{"compound": "Nb₂Ta₆CN₃", "space_group": "P2/m, no. 10", "system": "Sb incorporated on the Nb sublattice, 1 in 4", "method": "r2SCAN+SOC", "D(E) averaged from about 0.4 eV below to about 0.4 eV above E_F [states/eV per atom]": 0.443}
{"compound": "In₄Ni", "space_group": "R3̄m, no. 166", "system": "Mg incorporated on the In sublattice (12-fold site), 1 in 28", "method": "r2SCAN+rVV10", "remark": "doubtful: the cells may differ in a second way, such as a distortion that only some of them made, so their differences needn't come from the stated change", "D(E) averaged from about 0.4 eV below to about 0.4 eV above E_F [states/eV per atom]": 0.416}
{"compound": "Zn₂RhTi₃", "space_group": "P4mm, no. 99", "system": "neutral interstitial C, 24-atom cell", "method": "HSE06", "D(E) averaged from about 0.4 eV below to about 0.4 eV above E_F [states/eV per atom]": 0.470}
{"compound": "AuPdZr₄", "space_group": "P4/mmm, no. 123", "system": "neutral antisite Au on the Pd sublattice, 24-atom cell", "method": "r2SCAN+SOC", "D(E) averaged from about 0.4 eV below to about 0.4 eV above E_F [states/eV per atom]": 0.623}
{"compound": "Co₂ScLaGeSi", "space_group": "Imm2, no. 44", "method": "LDA", "D(E) averaged from about 0.4 eV below to about 0.4 eV above E_F [states/eV per atom]": 0.706}
{"compound": "Zr2RhNiCu2In2", "space_group": "P-4m2", "method": "OFR2", "D(E) averaged from about 0.4 eV below to about 0.4 eV above E_F [states/eV per atom]": 0.574}
{"compound": "Pt₂S₃", "space_group": "R3̄m, no. 166", "method": "rVV10", "D(E) averaged from about 0.4 eV below to about 0.4 eV above E_F [states/eV per atom]": 0.272}
{"compound": "Sn₂In₆AgAu₇", "space_group": "Pmm2, no. 25", "system": "neutral In interstitial, 32-atom cell", "method": "r2SCAN", "D(E) averaged from about 0.4 eV below to about 0.4 eV above E_F [states/eV per atom]": 0.311}
{"compound": "AgRhBa₂N", "space_group": "P4/mmm, no. 123", "system": "P incorporated on the N sublattice, 1 in 6", "method": "r2SCAN", "D(E) averaged from about 0.4 eV below to about 0.4 eV above E_F [states/eV per atom]": 0.399}
{"compound": "AlGa₅N₃As₃", "space_group": "P31m, no. 157", "system": "Ge incorporated on the As sublattice (next to 1 Al and 3 Ga), 1 in 9", "method": "LDA", "D(E) averaged from about 0.4 eV below to about 0.4 eV above E_F [states/eV per atom]": 0.157}
{"compound": "Ti4Co7Ge6", "space_group": "Im-3m", "system": "Al substituting for Co (6-fold site), 1 in 14", "method": "optB88-vdW", "D(E) averaged from about 0.4 eV below to about 0.4 eV above E_F [states/eV per atom]": 0.862}
{"compound": "Al₂RuHf₆", "space_group": "P6̄2m, no. 189", "system": "neutral antisite Ru on the Al sublattice, 27-atom cell", "method": "HSEsol", "D(E) averaged from about 0.4 eV below to about 0.4 eV above E_F [states/eV per atom]": 0.728}
{"compound": "Mo₃W₂Ta₃", "space_group": "R3̄m, no. 166", "system": "neutral vacant Ta site, 32-atom cell", "method": "HISS", "D(E) averaged from about 0.4 eV below to about 0.4 eV above E_F [states/eV per atom]": 0.503}
{"compound": "Pt₂IrRuLa₈", "space_group": "P2/m, no. 10", "system": "Ag incorporated on the Pt sublattice, 1 in 8", "method": "rev-vdW-DF2", "D(E) averaged from about 0.4 eV below to about 0.4 eV above E_F [states/eV per atom]": 0.990}
{"compound": "VTa₄N₅", "space_group": "P6̄m2, no. 187", "system": "neutral vacant vanadium site, 40-atom cell", "method": "HSE06", "D(E) averaged from about 0.4 eV below to about 0.4 eV above E_F [states/eV per atom]": 0.128, "electron spin polarization in an energy window around E_F [%]": 17.97, "total magnetization of the cell [Bohr magnetons]": 1.968, "maximum spin magnetic moment on a single atom [Bohr magnetons]": 0.770}
{"compound": "NbTi₄Hf₂N₇", "space_group": "I4mm, no. 107", "system": "Zr incorporated on the Ti sublattice (site 4 of 4), 12.5% Zr", "method": "r2SCAN", "D(E) averaged from about 0.4 eV below to about 0.4 eV above E_F [states/eV per atom]": 0.388}
{"compound": "Zn₃Au₄Ti", "space_group": "P4/mmm, no. 123", "system": "neutral vacant Ti site, 32-atom cell", "method": "r2SCAN", "D(E) averaged from about 0.4 eV below to about 0.4 eV above E_F [states/eV per atom]": 0.466}
{"compound": "PtNbHfS₆", "space_group": "P3m1, no. 156", "system": "neutral antisite Pt on the S sublattice (site 6 of 6), 36-atom cell", "method": "rVV10", "D(E) averaged from about 0.4 eV below to about 0.4 eV above E_F [states/eV per atom]": 0.302}
{"compound": "Sc₆As₄TeS", "space_group": "C2/m, no. 12", "method": "r2SCAN+SOC", "D(E) averaged from about 0.4 eV below to about 0.4 eV above E_F [states/eV per atom]": 0.342, "alloy formation enthalpy from the Immm parent compounds Sc₃As₂S and Sc₃As₂Te [meV atom⁻¹]": 5.928}
{"compound": "Au₃Mg₄As", "space_group": "R3̄m, no. 166", "method": "PBEsol", "D(E) averaged from about 0.4 eV below to about 0.4 eV above E_F [states/eV per atom]": 0.276}
{"compound": "SnAuSb", "space_group": "P3m1, no. 156", "method": "HSE06", "D(E) averaged from about 0.4 eV below to about 0.4 eV above E_F [states/eV per atom]": 0.461}
{"compound": "Zn₃Pd₂Sr₂", "space_group": "C2/m, no. 12", "system": "neutral interstitial B, 28-atom cell", "method": "HSE06", "D(E) averaged from about 0.4 eV below to about 0.4 eV above E_F [states/eV per atom]": 0.355}
{"compound": "TiPdGe", "space_group": "P31m", "system": "Ru substituting for Pd, 1 in 9", "method": "PBEsol", "remark": "doubtful: the average over energy may be far from the value at the Fermi level itself, and can even change the other way", "D(E) averaged from about 0.4 eV below to about 0.4 eV above E_F [states/eV per atom]": 0.647}
{"compound": "W₃B₂", "space_group": "P4/mbm, no. 127", "system": "C incorporated on the B sublattice, 1 in 12", "method": "PBEsol", "D(E) averaged from about 0.4 eV below to about 0.4 eV above E_F [states/eV per atom]": 0.437}
{"compound": "B2 NiAl", "space_group": "Pm-3m", "system": "Cr substituting for Ni, 6.25% Cr", "method": "r2SCAN", "D(E) averaged from about 0.4 eV below to about 0.4 eV above E_F [states/eV per atom]": 0.431, "electron spin polarization in an energy window around E_F [%]": -8.93, "total magnetization of the cell [Bohr magnetons]": 3.751, "maximum spin magnetic moment on a single atom [Bohr magnetons]": 3.057}
{"compound": "AlWNb₂C₂", "space_group": "P3m1, no. 156", "method": "PBEsol", "D(E) averaged from about 0.4 eV below to about 0.4 eV above E_F [states/eV per atom]": 0.413}
{"compound": "Al₃Y₉N₂", "space_group": "P3̄m1, no. 164", "system": "neutral N interstitial, 28-atom cell", "method": "r2SCAN+SOC", "D(E) averaged from about 0.4 eV below to about 0.4 eV above E_F [states/eV per atom]": 0.524}
{"compound": "YPt2Pd", "space_group": "P4/mmm", "system": "neutral Y vacancy, 32-atom cell", "method": "HSE06", "D(E) averaged from about 0.4 eV below to about 0.4 eV above E_F [states/eV per atom]": 0.600}
{"compound": "Au₃Co₂Hf₃", "space_group": "P6̄2m, no. 189", "method": "PBEsol", "D(E) averaged from about 0.4 eV below to about 0.4 eV above E_F [states/eV per atom]": 0.650}
{"compound": "AgPt₁₂Mg₃", "space_group": "P4/mmm, no. 123", "system": "neutral vacant Pt site (site 3 of 5), 32-atom cell", "method": "HISS", "D(E) averaged from about 0.4 eV below to about 0.4 eV above E_F [states/eV per atom]": 0.565}
{"compound": "Zr₅Sb₃Se", "space_group": "P6₃/mcm, no. 193", "system": "P incorporated on the Se sublattice, 1 in 4", "method": "r2SCAN", "D(E) averaged from about 0.4 eV below to about 0.4 eV above E_F [states/eV per atom]": 0.558}
{"compound": "Sc₅Ge₂Te₂", "space_group": "Cmce, no. 64", "system": "Si incorporated on the Ge sublattice, 1 in 8", "method": "HSE06", "D(E) averaged from about 0.4 eV below to about 0.4 eV above E_F [states/eV per atom]": 0.632}